* tetragonal Si3C2Sn (I-4m2, no. 119): DFT-PBE density of states within about 0.2 eV of the Fermi level 0.261 states/eV per atom